Calculated properties

Formula, Space group, Case, Theory, Remark, Result
monoclinic CaMgH4, No. 11, "(100) facet, 11.5 Å thick film", HSE06@PBE, -, theoretical minimum vertical band gap 4.191 eV
LuGaO3, R3c, -, PBE+D3(BJ), -, effective mass of electrons 0.35 m₀
tetragonal KTlI2, No. 123, "(110) facet, 12.2 Å thick film", DFT (PBE), -, ionisation energy 5.3 eV
hexagonal ruthenium tribromide, No. 193, "neutral V(Ru) center, biaxial ε∥ = +1.2% on (0001), 24 atoms/cell", r²SCAN+rVV10, doubtful, DOS within ~0.4 eV of EF 0.841 states/eV per atom